Computed values

We ran rev-vdW-DF2 on atomic silicon adsorbed on rhodium (111) with silicon preadsorbed at 10.2 atoms/nm² (simulation cell of 1.57 nm² in the surface plane) (remark: the surface itself rearranges; an adsorbed state may be short-lived) and found that its shortest Si–Rh bond length between adsorbate and surface is 2.42 angstrom and its nearest-neighbor distance from adsorbate Si to surface Si is 2.57 angstrom.